DFT results

* amorphous HfO$_{2}$ with a surface OH density of 6.7 nm⁻², surface Hf atom (bonded to 6 O, and to Cl of the adsorbate; 3.1 Å below the adsorbate-free surface's top heavy atom) beside the adsorbed product of the step O-H* + ZrCl4 → O-ZrCl3* + HCl, adsorbate coverage of 0.84 per nm²: HSE06 ΔSCF on r²SCAN+rVV10 geometries (remark: its lab check passed, but had no case like this; one small patch, and a learned potential made the glass; the product may have lower forms; less sure for a transition metal in a compound) Hf 4f7/2 binding energy shift relative to the substrate peak 0.57 eV